Crystal & Symmetry & Method & Remark & Formation energy [eV/atom] \\
\hline
GeCO$_{2}$Cl & C2/m & r²SCAN+rVV10 & - & -1.12 \\
ZrPtPd$_{2}$ & P4/mmm & HSE06 & doubtful: it includes the strain energy of another functional's geometry & -1.08 \\
ordered GeTe$_{1.75}$Se$_{0.25}$ & P3m1 & MACE-MPA-0 (machine-learned potential) & - & -0.02 \\
MgCd3Zn2S6 & P3m1 & r2SCAN & - & -1.00 \\
ordered Hf$_{0.25}$Zr$_{0.75}$S$_{0.25}$Se$_{1.75}$ & P3m1 & HSE06+D3(BJ) & - & -1.59 \\
ordered Hf$_{0.75}$Zr$_{0.25}$Ge & Cm & TM & doubtful: it includes the strain energy of another functional's geometry & -0.83 \\
Sc$_{6}$Co$_{2}$NiPt$_{3}$ & I4mm & PBEsol & - & -0.81 \\
ScNbP$_{2}$ & R$\bar{3}$m & r2SCAN & - & -1.25 \\
Ti$_{2}$Au$_{3}$ & C2/m & PBEsol & - & -0.38 \\
MgSiAsP & I212121 & r²SCAN+D3(BJ) & doubtful: it includes the strain energy of another functional's geometry & -0.46 \\
SrGa$_{2}$Si$_{2}$ & P$\bar{3}$m1 & PET-OMat-S (machine-learned potential) & - & -0.22 \\
ordered InAl$_{0.5}$Ga$_{0.5}$Se$_{3}$ & P1 & PBEsol & - & -0.58 \\
ordered Hf$_{2}$Ge$_{0.5}$Si$_{0.5}$ & I422 & HSE06 & doubtful: it includes the strain energy of another functional's geometry & -0.77 \\
V$_{3}$S$_{3}$SeTe$_{2}$ & Cm & r²SCAN+D3(BJ) & - & -0.82 \\
Be5Co & F-43m & OFR2 & - & -0.17 \\
KBeSb & P-6m2 & rSCAN & doubtful: it includes the strain energy of another functional's geometry & -0.36 \\